First-principles data

low-density amorphous InGaZnO4 (4.75 g/cm³), In atom (neighbours O at 2.06, 2.06, 2.10, 2.16 and 2.35 Å; nearest metal Ga at 3.17 Å; 6.18 Å from the defect) at an O vacancy (charge +1; the missing O was bonded to 1 In, 1 Ga and 2 Zn; nearest metals Ga at 2.0 Å, In at 2.1 Å, Zn at 2.7 Å, Zn at 2.8 Å and In at 3.3 Å) by HSE06 on r2SCAN geometries (remark: a learned potential made the glass; this form is never the stable one in HSE06) → site-projected s spin magnetisation (PAW sphere) 0.003 electrons, spin-up minus spin-down p occupancy of the atom's PAW sphere 0.002 electrons, l = 2 spin population in the atom's PAW augmentation sphere 0.001 electrons
glassy Ga2O3, H atom (neighbours Ga at 1.56 Å (which has 2 O); nearest O at 2.41 and 2.59 Å) at an O vacancy with one H 2.1 Å away (charge 0; as H on metal; the missing O was bonded to 3 Ga; the metals nearest to the vacant site are Ga at 1.1 Å, Ga at 1.8 Å, Ga at 3.0 Å, Ga at 3.5 Å and Ga at 3.7 Å) by LAK on r2SCAN geometries (remark: a learned potential made the glass; this form is never the stable one in HSE06) → site-projected s spin magnetisation (PAW sphere) 0.077 electrons
non-crystalline Ga-Zn oxide of metal composition Ga:Zn = 1:2, Ga atom (neighbours O at 1.83, 1.90 and 1.91 Å; nearest metal Ga at 3.12 Å; 1.72 Å from the defect) with the most spin in its sphere at an O vacancy holding one H (charge 0; as H on metal; the missing O was bonded to 3 Ga; nearest metals Ga at 1.7 Å, Ga at 1.9 Å, Ga at 2.3 Å, Zn at 3.4 Å and Zn at 3.7 Å) by LAK on r2SCAN geometries (remark: a learned potential made the glass; it may ionize in a larger cell; this form is never the stable one in HSE06) → site-projected s spin magnetisation (PAW sphere) 0.162 electrons, spin-up minus spin-down p occupancy of the atom's PAW sphere 0.103 electrons, l = 2 spin population in the atom's PAW augmentation sphere 0.000 electrons